{"compound": "titanium monoselenide", "space_group": "P-6m2", "system": "I at the Se position, 1 in 18", "method": "r2SCAN", "density of states within about 0.4 eV of the Fermi level [states/eV per atom]": 0.401}
{"compound": "TiTaB3", "space_group": "Cmcm", "method": "PBEsol", "elastic Debye temperature [K]": 799.4}
{"compound": "Ruddlesden-Popper K3Cu2F7", "method": "PBEsol+DMFT", "largest lasting moment of a d shell in the paramagnet [μB]": 0.957, "largest instantaneous moment of a d shell [μB]": 0.979}
{"compound": "(100) MgIrP surface", "space_group": "Pnma", "system": "12.7 Å film", "method": "r2SCAN", "work function [eV]": 4.46}
{"compound": "MnCuO2", "space_group": "I4122", "method": "RPA@r2SCAN", "formation energy [eV per atom]": -1.25}
{"compound": "BeZn3Se4", "space_group": "R3m", "method": "vdW-DF3-opt1", "remark": "doubtful: it includes the strain energy of another functional's geometry", "formation energy [eV per atom]": -0.68}
{"compound": "Hf3Zr2C5", "space_group": "I4/mmm", "method": "HISS", "density of states within about 0.2 eV of the Fermi level [states/eV per atom]": 0.080}
{"compound": "SrCaPb2Te4", "space_group": "P2/m", "method": "HSE06", "lattice constant a [Å]": 8.007, "lattice constant b [Å]": 4.621, "lattice constant c [Å]": 8.039}
{"compound": "WPt2", "space_group": "Immm", "system": "(010) surface, 5.9 Å film", "method": "r2SCAN", "density of states within about 0.2 eV of the Fermi level [states/eV per atom]": 1.169}
{"compound": "Nb2Se", "space_group": "P4/nmm", "system": "sheet, 1 layer", "method": "r2SCAN-L", "work function [eV]": 3.93}
{"compound": "Ba5SbP2", "space_group": "Fmmm", "system": "Te at the P position, 1 in 8", "method": "r2SCAN+SOC", "density of states within about 0.4 eV of the Fermi level [states/eV per atom]": 0.577}
{"compound": "(10-10) HfTiSi surface", "space_group": "P-62m", "system": "18.0 Å film", "method": "r2SCAN", "surface energy [J/m²]": 2.55}
{"compound": "(100) ZrTiN surface", "space_group": "Pmn21", "system": "6.3 Å film", "method": "PBEsol", "density of states within about 0.2 eV of the Fermi level [states/eV per atom]": 1.032}
{"compound": "CsCrTe2", "space_group": "R-3m", "method": "HSEsol", "theoretical band gap [eV]": 0.80}
{"compound": "Zr3CuAl3Ge2", "space_group": "P-62m", "system": "neutral Al vacancy, 27-atom cell", "method": "TM", "density of states within about 0.4 eV of the Fermi level [states/eV per atom]": 0.518}
{"compound": "Cd2HgS3", "space_group": "P63mc", "system": "neutral H interstitial defect, 36-atom cell, from the pure elements", "method": "r2SCAN", "formation energy [eV]": 1.32}
{"compound": "Co2Ni3Cu2", "space_group": "I4mm", "method": "r2SCAN", "magnetic moment [μB per atom]": 0.81}
{"compound": "MnCoO4", "space_group": "C2/m", "system": "sheet, 2 layers", "method": "HISS", "theoretical band gap [eV]": 3.36}
{"compound": "(100) Pd7CuAs2 surface", "space_group": "I4/mmm", "system": "5.9 Å film", "method": "HSEsol", "remark": "doubtful: it includes the strain energy of another functional's geometry", "surface energy [J/m²]": 1.27}
{"compound": "TaNbO5", "space_group": "C2", "system": "neutral O-site vacancy (site 1 of 6), 28-atom cell, from the pure elements", "method": "r2SCAN", "formation energy [eV]": 6.79}
{"compound": "(001) SrCa3Rh surface", "space_group": "P-1", "system": "14.1 Å film", "method": "r2SCAN", "surface energy [J/m²]": 0.47}
{"compound": "WC-type niobium nitride", "system": "Cr at the Nb position, 1 in 18", "method": "MACE-MPA-0 (machine-learned potential)", "substitution energy [eV]": 1.86}
{"compound": "(100) YZrAs surface", "space_group": "I4/mmm", "system": "8.1 Å film", "method": "r2SCAN+D3(BJ)", "density of states within about 0.2 eV of the Fermi level [states/eV per atom]": 0.959}
{"compound": "Cr3Si-type Mo3Al", "system": "Pd at the Mo position, 1 in 24", "method": "r2SCAN", "substitution energy [eV]": 1.03}
{"compound": "(110) Heusler ScPd2In surface", "space_group": "Fm-3m", "system": "4.6 Å film", "method": "r2SCAN", "work function [eV]": 3.84}
{"compound": "Sr2ScTiO6", "space_group": "Fm-3m", "method": "MACE-MPA-0 (machine-learned potential)", "bulk modulus [GPa]": 147}
{"compound": "TiTaO4", "space_group": "P2/c", "method": "MACE-MPA-0 (machine-learned potential)", "volume [Å³ per atom]": 11.4}
{"compound": "(110) MnP-type palladium monogermanide surface", "space_group": "Pnma", "system": "9.1 Å film", "method": "HISS", "density of states within about 0.2 eV of the Fermi level [states/eV per atom]": 0.238}
{"compound": "Sr3Pt4Al4", "space_group": "I-42m", "system": "neutral native Pt interstitial, 33-atom cell, from the pure elements", "method": "r2SCAN", "formation energy [eV]": 0.45}
{"compound": "palladium(II) selenide", "system": "(11-20) film, about 11 Å thick", "method": "mBEEF", "work function [eV]": 5.39}
{"compound": "K3ZnF6", "space_group": "I4/m", "system": "Cs at the K position (8-fold site), 1 in 9", "method": "r2SCAN", "density of states within about 0.4 eV of the Fermi level [states/eV per atom]": 0.574}
{"compound": "BaZn2Bi2", "space_group": "I4/mmm", "system": "neutral Ba-site vacancy, 25-atom cell", "method": "PBEsol", "density of states within about 0.4 eV of the Fermi level [states/eV per atom]": 0.306}